DFT results

optB88-vdW predicts that Bi2Ga2Te3S3 in Pm (remark: doubtful: the gap is so narrow that the bands may be crossed or inverted) has a theoretical energy band gap of 0.14 eV. MACE-MPA-0 (machine-learned potential) gives Sr2Ag2NiO2Se2 in I4/mmm a cell volume per atom of 19.1 Å³ per atom. BEEF-vdW predicts that SnCu3O4 in Fmm2 has a net magnetization of 0.11 Bohr magnetons per atom. HSE06 predicts that YIn3AlN5 in Imm2 has a theoretical energy band gap of 1.32 eV.